| crystal | symmetry | case | functional | remark | result |
|---|---|---|---|---|---|
| decomposition of adsorbed Al(CH₃CH(CH₂)CH₃)3Cl to adsorbed Al(CH₃CH(CH₂)CH₃)3 and adsorbed Cl on NiAl(110) terminated by both Al and Ni | - | - | rev-vdW-DF2 | this method missed its lab check | activation energy (Ea) relative to the adsorbed reactant state 0.47 eV |
| 1,3-dimethylimidazol-2-ylidene adsorbed on hydroxylated monoclinic HfO2(-111), with 2.3 terminal OH and 2.3 bridging OH per nm² | - | molecular adsorbate, areal density 0.76 nm⁻² | rev-vdW-DF2//r²SCAN+rVV10 | not checked against measurements | adsorption energy E_ads (negative = exothermic) -1.61 eV |
| bare W(110) versus amorphous Si₃N₄ with 4.3 NH₂ and 4.3 NH per nm² | - | initial uptake of tetrakis(dimethylamido)hafnium after the inhibitor HCOOH (100 Pa; a full layer wherever it stays), at 10 Pa precursor | transition-state theory on r²SCAN+rVV10 (no better than guessing on published processes) | this method missed its lab check on sticking probabilities; first steps on ideal surfaces, not a film's selectivity; one patch of a glass that a learned potential made; the slab has a lower form; this approach missed its lab check on selectivity; uptake on Si3N4 is rough; uptake on W(110) may be too high | decadic logarithm of the uptake rate ratio r(W(110))/r(Si₃N₄) at 150 °C -5.9; decadic logarithm of the uptake rate ratio r(W(110))/r(Si₃N₄) at 250 °C -5.2 |
| clean GaP(001)-2×4 with mixed dimers | - | reaction As4(g) → As4* (adsorption of a growth species), slab area 2.36 nm² per cell | HSE06-D3(BJ)//r²SCAN+rVV10 | its k-points omit Γ, so the gap may be too wide | computed gap of the thin slab with its surface states (before adsorption) 1.93 eV; highest occupied level of the slab (before adsorption, relative to vacuum) -5.05 eV; lowest unoccupied level of the slab (before adsorption, relative to vacuum) -3.12 eV; computed gap of the thin slab with its surface states (with the molecule adsorbed) 1.72 eV; highest occupied level of the slab (with the molecule adsorbed, relative to vacuum) -4.96 eV; lowest unoccupied level of the slab (with the molecule adsorbed, relative to vacuum) -3.24 eV |
| single Pt-for-Ru substitution in the uppermost atomic plane of Ru(0001) | - | - | RPBE on rescaled rev-vdW-DF2 geometries | the same calculation in rev-vdW-DF2 missed its lab check on pure metals | substitution energy E_sub (Pt on the Ru site, elemental solid reference states) -0.66 eV; segregation energy ΔE_seg referenced to a like site 4.2 Å beneath the surface (negative values favour this site) -0.60 eV |
| yttrium-doped ZrO₂ in the polar Pca2_1 phase, Y on 6.25% of cation sites with compensating V_O on 1.56% of O sites | - | (111)-oriented film at +2% epitaxial strain, biaxial, one Zr₃₀Y₂O₆₃ special quasirandom structure, uniform switching through the t-phase | r²SCAN | not checked against measurements; the tetragonal structure is distorted | ferroelectric switching barrier 20.2 meV per formula unit; energy of the switched state relative to the initial state, with the dopant sites unchanged 11.3 meV per formula unit; c-axis spontaneous polarization, half the polarization change on switching 39.5 μC/cm2 |
| elementary step *MoCl₅ + *SiH₃ → *MoCl₄ + *SiH₃Cl on the Mo(110) surface | - | - | RPBE//rev-vdW-DF2 | this method puts whole depositions too far uphill | ΔE_rxn (species adsorbed separately) -0.60 eV |
| β-Si3N4(0001) with 6.0 OH and 6.0 NH per nm² | - | reaction O-H* + HfCp2Cl2 → O-Hf(C5H5)Cl2* + CpH (HfCp2Cl2 = dichlorobis(cyclopentadienyl)hafnium), 1.50 nm² cell | optB88-vdW//r²SCAN+rVV10 | not checked against measurements; the slab has a lower form | reaction energy from the separated reactants to the adsorbed products -0.86 eV; reaction energy including product desorption, relative to the separated reactants -0.69 eV; energy cost of desorbing the volatile by-product 0.17 eV |
| amorphous In-Ga oxide (In:Ga = 1:1) | - | O atom (of a hydroxyl; neighbours Ga at 1.88 Å (which has 4 O), Ga at 2.12 Å (5 O), In at 2.39 Å (6 O); H at 0.999 Å; 1.0 Å from the defect) at interstitial H (charge +1; as a hydroxyl; nearest metals Ga at 2.3 Å, Ga at 2.3 Å, Ga at 2.5 Å, Ga at 2.9 Å and In at 3.2 Å) | LAK on r²SCAN geometries | such values missed their lab check; a learned potential made the glass; the sign means little, as η is near 1 | oxygen-17 quadrupolar coupling C_Q -5.24 MHz; quadrupolar asymmetry 0.83 |
| non-crystalline In–Ga–Zn oxide with [In]:[Ga]:[Zn] = 1:3:2 | - | O atom (bonded to 1 In and 2 Ga at 1.85 to 2.28 Å), no defects, quench #4 | r²SCAN with semicore states | such values missed their lab check; a learned potential made the glass | oxygen-17 quadrupolar coupling C_Q 5.16 MHz |
| AlSc | Pm3̄m | F at a vacancy trap on the Sc sublattice, F adjacent to 2 Al and 3 Sc, including the cost of creating the vacancy, HF as F source with H₂ as by-product, elemental reservoir for the removed Sc | r²SCAN+rVV10 on rescaled r²SCAN geometries | not checked against measurements | heat of solution without zero-point correction 0.59 eV; energy of solution corrected for zero-point vibrations using r2SCAN frequencies 0.52 eV |
| GaAs (gallium(III) arsenide) | F4̄3m | S_As at the (110) APB, laterally shifted from the ideal geometry, q = +1, referenced to the corresponding bulk site | r²SCAN (VASP) | not checked against measurements; the reference site may not be converged | site energy ΔE with a coordination shell of 1 As and 3 Ga, 1.1 Å from the central plane of the planar defect 0.458 eV; site energy at 3.0 Å from the fault center with 4 Ga neighbors -0.076 eV; site energy at 5.0 Å from the fault center with 4 Ga neighbors 0.008 eV; site energy at 7.0 Å from the fault center with 4 Ga neighbors -0.029 eV |
| AlN (aluminum nitride) | - | Ca incorporated on the Al sublattice, total magnetic moment 1 μB for q = 0 and 0 μB for q = -1 | r²SCAN | - | ΔQ in the one-dimensional configuration coordinate diagram (0/-1) 1.33 amu^½ Å; ΔR_max between charge states 0 and -1 0.13 Å |
| dissociative electron ionisation of isolated CF₃CH₂OCF₂CHF₂ (products: CHF₂CF₂O, rearranged CF₃CH₂⁺, 2 e⁻) | - | parent molecule: 1,1,2,2-tetrafluoroethyl 2,2,2-trifluoroethyl ether | PBE0-D3(BJ)//ωB97X-D3(BJ) | - | 0 K thermochemical threshold energy 12.65 eV |
| non-crystalline In–Ga–Zn oxide with [In]:[Ga]:[Zn] = 2:1:2 | - | O atom (bonded to 3 In; to 3 In and 1 Zn without the defect; 2.55 Å from the defect) at an O vacancy holding one H (charge -1; as H on metal; the missing O was bonded to 2 In and 2 Zn; nearest metals In at 2.2 Å, In at 2.2 Å, Zn at 2.5 Å, Zn at 2.9 Å and Zn at 3.0 Å) | LAK on r²SCAN geometries | such values missed their lab check; a learned potential made the glass; it may ionize in a larger cell; metals trap two of the electrons, and in HSE06 such forms are almost never as stable as charge +1; includes a lasting rearrangement of the glass | oxygen-17 quadrupolar coupling C_Q 3.54 MHz |
| clean germanium (001) surface with a 2×1 reconstruction | - | reaction SiHCl3(g) → SiHCl2* + Cl* (dissociative adsorption; the two halves go to the two atoms of one dimer) at whichever two nearby dimer atoms give the lowest path (bare Ge and bare Ge), periodic surface cell, 2.56 nm² | HSE06-D3(BJ)//r²SCAN+rVV10 | not checked against measurements | precursor-state adsorption energy before reaction (negative = bound) -0.59 eV; energy change on going from the separated reactants to the product -1.84 eV |
| Ru(CO)₄···CH₃CH₂I precursor complex on the gas-phase oxidative-addition pathway to Ru(C₂H₅)I(CO)₄ | - | total electron spin 0 | ωB97X-D3(BJ) | - | entropy change from the isolated reactants at 298 K and 1 bar -166.2 J/(mol K); Hirshfeld fragment charge (first reactant) -0.18 e |
| hydroxylated monoclinic ZrO2(001), with 7.5 bridging OH per nm² | - | reaction O-H* + Zr(NMe2)4 → O-Zr(NMe2)3* + HNMe2 (first ligand exchange), 1.07 nm² cell | HSE06-D3(BJ)//r²SCAN+rVV10 | not checked against measurements | E(separated products, best site found) − E(separated reactants) -2.97 eV |
| the transition state of the gas-phase oxidative addition Pt(CH3)2(cod) + H2O → PtH(CH3)2(cod)(OH) | - | singlet path; cod: 1,5-cyclooctadiene | ωB97X-D3(BJ) | - | absolute frequency of the imaginary mode 1132 cm^-1; Hirshfeld fragment charge (first reactant) 0.19 e |
| reaction Ir(EtCp)(cod)* → Ir(cyclo[CCH2CH2CHCHCH2CH2CH])(EtCp)* + H* on Ir(111) precovered with 5.0 O per nm² | - | 1.61 nm² cell, cod: 1,5-cyclooctadiene | RPBE//rev-vdW-DF2 | the barrier may be too high, as the path starts above the reactants' lowest state; any barrier to entering the layer is left out | transition-state energy relative to the gas-phase reactant 1.68 eV |
| w-Ga₀.₇₅Sc₀.₂₅N:In with In at 4.17% of cation sites | - | 0 GPa, Ga₃₄Sc₁₂In₂N₄₈ quasirandom supercell, single configuration | r²SCAN | not checked against measurements | longitudinal acoustic velocity along c (open circuit) 7.24 km/s |
| a single Ag adatom at an A step (with a square microfacet) of Co(0001) | - | - | transition-state theory on RPBE | the same calculation in r2SCAN+rVV10 missed its lab check on barriers | edge-diffusion jump rate per path along the base of the step at 25 °C 1e+10 s⁻¹; edge-diffusion jump rate per path along the base of the step at 100 °C 3e+10 s⁻¹ |
| Cu(100) with 1.0 Cl per nm² on its terrace | - | etch step *CuCl + *Cl → CuCl2(g) (the Cu is an adatom, and takes Cl from the terrace), 1.01 nm² cell | r²SCAN+rVV10 | not checked against measurements | energy of reaction to the adsorbed products, desorption energy not included 0.05 eV |
| gas-phase dissociation Si(O)MeF → Si(O)Me + F | - | - | B2GP-PLYP-D3(BJ)//ωB97X-D3(BJ) | not checked against measurements | bond dissociation energy (BDE) at 0 K 6.37 eV |